{"formula": "amorphous indium gallium zinc oxide with an atomic ratio of In:Ga:Zn = 4:2:3", "case": "O atom (bonded to 2 Ga and 1 Zn at 1.84 to 1.99 Å), non-defective cell, melt-quench realization 3", "xc": "HSE06 on r²SCAN geometries", "remark": "such values missed their lab check; a learned potential made the glass", "quadrupole coupling C_Q of ¹⁷O [MHz]": 5.52}
{"formula": "InGaZnO4 in a low-density amorphous state at 4.75 g/cm³", "case": "O atom (bonded to 1 In and 2 Ga at 1.81 to 2.26 Å), non-defective cell, melt-quench realization 1", "xc": "HSE06 on r²SCAN geometries", "remark": "such values missed their lab check; a learned potential made the glass", "quadrupole coupling C_Q of ¹⁷O [MHz]": 5.50}
{"formula": "amorphous indium gallium zinc oxide with an atomic ratio of In:Ga:Zn = 2:1:1", "case": "O atom (bonded to 2 In and 2 Zn; 3.95 Å from the defect) at an O vacancy (charge 0; the missing O was bonded to 2 In and 1 Ga; nearest metals Ga at 1.6 Å, In at 1.9 Å, In at 2.6 Å, Zn at 2.7 Å and Zn at 2.9 Å)", "xc": "LAK on r²SCAN geometries", "remark": "such values missed their lab check; a learned potential made the glass", "quadrupole coupling C_Q of ¹⁷O [MHz]": -3.41}
{"formula": "amorphous Ga-Zn-O with Ga:Zn = 1:2", "case": "O atom (bonded to 1 Ga and 3 Zn; to 1 Ga and 2 Zn without the defect; 3.21 Å from the defect) at interstitial H (charge -1; as a hydroxyl; nearest metals Ga at 2.3 Å, Zn at 2.3 Å, Zn at 2.4 Å, Zn at 2.6 Å and Zn at 2.7 Å)", "xc": "LAK on r²SCAN geometries", "remark": "such values missed their lab check; a learned potential made the glass; metals trap two of the electrons, and in HSE06 such forms are almost never as stable as charge +1; includes a lasting rearrangement of the glass", "quadrupole coupling C_Q of ¹⁷O [MHz]": -2.96}
{"formula": "amorphous In-Ga-Zn oxide (In:Ga:Zn = 2:1:2)", "case": "O atom (bonded to 1 In and 2 Ga; 3.03 Å from the defect) at interstitial H (charge -1; as H on metal; nearest metals Ga at 1.6 Å, Ga at 2.1 Å, Zn at 2.9 Å, Ga at 3.2 Å and Ga at 3.2 Å)", "xc": "LAK on r²SCAN geometries", "remark": "such values missed their lab check; a learned potential made the glass; usually not the lowest form at this charge; the sign means little, as η is near 1", "quadrupole coupling C_Q of ¹⁷O [MHz]": 4.50}
{"formula": "amorphous indium gallium zinc oxide with an atomic ratio of In:Ga:Zn = 1:1:4", "case": "O atom (bonded to 1 Ga and 3 Zn; 3.28 Å from the defect) at an O vacancy (charge +2; the missing O was bonded to 2 In, 1 Ga and 1 Zn; nearest metals In at 1.9 Å, Zn at 2.0 Å, Ga at 2.4 Å, In at 2.6 Å and Zn at 3.2 Å)", "xc": "r²SCAN", "remark": "such values missed their lab check; a learned potential made the glass; the sign means little, as η is near 1", "quadrupole coupling C_Q of ¹⁷O [MHz]": 3.40, "field-gradient asymmetry η": 0.94}
{"formula": "amorphous Ga-Zn-O with Ga:Zn = 2:1", "case": "O atom (bonded to 3 Ga; 2.93 Å from the defect) at interstitial H (charge -1; as H on metal; nearest metals Ga at 1.6 Å, Zn at 1.8 Å, Ga at 2.9 Å, Ga at 3.2 Å and Zn at 3.2 Å)", "xc": "HSE06 on r²SCAN geometries", "remark": "such values missed their lab check; a learned potential made the glass; usually not the lowest form at this charge; includes a lasting rearrangement of the glass", "quadrupole coupling C_Q of ¹⁷O [MHz]": 5.29}
{"formula": "amorphous In-Ga-Zn oxide (In:Ga:Zn = 1:1:2)", "case": "O atom (bonded to 2 In and 2 Zn; 3.63 Å from the defect) at interstitial H (charge -1; as H on metal; nearest metals Zn at 1.7 Å, Zn at 1.7 Å, Ga at 2.5 Å, Zn at 3.0 Å and Ga at 3.2 Å)", "xc": "HSE06 on r²SCAN geometries", "remark": "such values missed their lab check; a learned potential made the glass; usually not the lowest form at this charge; the sign means little, as η is near 1", "quadrupole coupling C_Q of ¹⁷O [MHz]": -3.21}
{"formula": "amorphous In-Ga-O with In:Ga = 3:1", "case": "O atom (bonded to 2 In and 1 Ga at 1.83 to 2.17 Å) (the lower in coupling of 2 such), non-defective cell, melt-quench realization 2", "xc": "r²SCAN with semicore states", "remark": "such values missed their lab check; a learned potential made the glass", "quadrupole coupling C_Q of ¹⁷O [MHz]": 4.61}
{"formula": "amorphous In2O3", "case": "O atom (bonded to 3 In; 3.34 Å from the defect) at an O vacancy (charge +2; the missing O was bonded to 3 In; nearest metals In at 2.2 Å, In at 2.6 Å, In at 2.7 Å, In at 3.4 Å and In at 3.7 Å)", "xc": "LAK on r²SCAN geometries", "remark": "such values missed their lab check; a learned potential made the glass; includes a lasting rearrangement of the glass", "quadrupole coupling C_Q of ¹⁷O [MHz]": 4.12}
{"formula": "amorphous indium gallium zinc oxide with an atomic ratio of In:Ga:Zn = 10:1:1", "case": "O atom (bonded to 3 In and 1 Zn; 2.56 Å from the defect) at an O vacancy holding one H (charge -1; as H on metal; the missing O was bonded to 3 In; nearest metals In at 2.1 Å, In at 2.1 Å, In at 3.1 Å, In at 3.6 Å and Ga at 3.7 Å)", "xc": "r²SCAN", "remark": "such values missed their lab check; a learned potential made the glass; it may ionize in a larger cell; metals trap two of the electrons, and in HSE06 such forms are almost never as stable as charge +1; includes a lasting rearrangement of the glass", "quadrupole coupling C_Q of ¹⁷O [MHz]": -0.74, "field-gradient asymmetry η": 0.47}
{"formula": "amorphous In-Ga-Zn oxide (In:Ga:Zn = 3:2:1)", "case": "O atom (bonded to 1 In, 1 Ga and 1 Zn; 3.19 Å from the defect) at an O vacancy holding two H (charge +2; as one H on metal and a hydroxyl; the missing O was bonded to 2 In and 1 Zn; nearest metals In at 1.9 Å, Zn at 2.3 Å, In at 2.6 Å, Ga at 2.9 Å and Ga at 3.3 Å)", "xc": "HSE06 on r²SCAN geometries", "remark": "such values missed their lab check; a learned potential made the glass", "quadrupole coupling C_Q of ¹⁷O [MHz]": 4.22}
{"formula": "amorphous In-Ga oxide (In:Ga = 1:1)", "case": "O atom (bonded to 2 In and 1 Ga; 1.55 Å from the defect) at interstitial H (charge -1; as a hydroxyl; nearest metals Ga at 2.4 Å, Ga at 2.4 Å, Ga at 2.6 Å, In at 2.9 Å and In at 3.1 Å)", "xc": "r²SCAN", "remark": "such values missed their lab check; a learned potential made the glass; it may ionize in a larger cell; metals trap two of the electrons, and in HSE06 such forms are almost never as stable as charge +1; includes a lasting rearrangement of the glass", "quadrupole coupling C_Q of ¹⁷O [MHz]": 4.07, "field-gradient asymmetry η": 0.23}
{"formula": "amorphous indium gallium zinc oxide with an atomic ratio of In:Ga:Zn = 1:3:2", "case": "O atom (bonded to 3 Ga at 1.80 to 1.93 Å), non-defective cell, melt-quench realization 7", "xc": "HSE06 on r²SCAN geometries", "remark": "such values missed their lab check; a learned potential made the glass", "quadrupole coupling C_Q of ¹⁷O [MHz]": 5.15}
{"formula": "amorphous indium gallium zinc oxide with an atomic ratio of In:Ga:Zn = 1:3:6", "case": "O atom (bonded to 1 Ga and 3 Zn; 3.80 Å from the defect) at interstitial H (charge +1; as a hydroxyl; nearest metals Zn at 2.4 Å, Zn at 2.5 Å, Zn at 2.5 Å, Zn at 2.6 Å and Ga at 2.8 Å)", "xc": "HSE06 on r²SCAN geometries", "remark": "such values missed their lab check; a learned potential made the glass", "quadrupole coupling C_Q of ¹⁷O [MHz]": 2.67}
{"formula": "amorphous In-Zn oxide (In:Zn = 2:1)", "case": "O atom (bonded to 3 In; to 4 In without the defect; 3.97 Å from the defect) at interstitial H (charge -1; as H on metal; nearest metals In at 1.9 Å, In at 1.9 Å, In at 3.0 Å, In at 3.1 Å and In at 3.4 Å)", "xc": "r²SCAN", "remark": "such values missed their lab check; a learned potential made the glass; the structure isn't a minimum in HSE06; usually not the lowest form at this charge", "quadrupole coupling C_Q of ¹⁷O [MHz]": -2.42, "field-gradient asymmetry η": 0.04}